Simulation summary

r2SCAN+rVV10 run on short-circuited Rh(111)/wurtzite Al0.67Sc0.33N(0001)/Rh(111) capacitor, 8 cation planes thick, ordered alloy with zigzag chains of the rarer cation, fcc Rh strained to fit the film, abrupt single-domain model, polarized from bottom to top, with one N moved from the film's outermost layer into the electrode at the top interface, one per 83 Å², neutral cell, planes counted from the interface that the polarization points away from (remark: not checked against measurements) finished: band shift due to the defect at cation plane 7, relative to EF = -0.27 eV, band shift due to the defect at cation plane 8, relative to EF = -0.27 eV